When As2Ge3P (No. 12) is calculated with r²SCAN+rVV10, the elastic shear modulus is 26 GPa and the elastic modulus is 62 GPa. We ran r2SCAN meta-GGA on Cu3O12Ru4 (No. 204) and found that its elastic shear modulus is 109 GPa and its elastic modulus is 284 GPa. When Al2N4SiZn (No. 121) is calculated with r2SCAN meta-GGA, the elastic shear modulus is 130 GPa and the elastic modulus is 325 GPa. We ran r²SCAN+D4 on Nb3Se2 (No. 164) and found that its elastic shear modulus is 20 GPa and its elastic modulus is 54 GPa. When La3InO6 (Cmc21) is calculated with r2SCAN meta-GGA, the elastic shear modulus is 45 GPa and the elastic modulus is 121 GPa. When B2 LuIr (Pm-3m) is calculated with r2SCAN meta-GGA, the elastic shear modulus is 43 GPa and the elastic modulus is 119 GPa. We ran r2SCAN meta-GGA on ScMgIr2 (P4/mmm) and found that its elastic shear modulus is 86 GPa and its elastic modulus is 220 GPa. We ran r²SCAN+rVV10 on SrMg8Zn3Te12 (P1) and found that its elastic shear modulus is 12 GPa and its elastic modulus is 32 GPa. We ran DFT (PBEsol) on Mo5Ta (No. 12) and found that its elastic shear modulus is 120 GPa and its elastic modulus is 315 GPa. We ran r2SCAN meta-GGA on La4Ir2Cl (R-3m) and found that its elastic shear modulus is 15 GPa and its elastic modulus is 39 GPa. We ran r2SCAN meta-GGA on eta6-Cu5Sn4 and found that its elastic shear modulus is 43 GPa and its elastic modulus is 113 GPa. We ran r²SCAN+rVV10 on AlAu2Ti (No. 225) and found that its elastic shear modulus is 30 GPa and its elastic modulus is 85 GPa. When Rh3Y (No. 194) is calculated with r²SCAN+rVV10, the elastic shear modulus is 72 GPa and the elastic modulus is 192 GPa. When Heusler Ni2ZrGa (Fm-3m) is calculated with DFT-LDA, the elastic shear modulus is 25 GPa and the elastic modulus is 73 GPa. When N2Ti3 (No. 71) is calculated with r2SCAN meta-GGA, the elastic shear modulus is 132 GPa and the elastic modulus is 330 GPa. When Al8CdGa7Sb16 (No. 1) is calculated with DFT (PBEsol), the elastic shear modulus is 23 GPa and the elastic modulus is 60 GPa.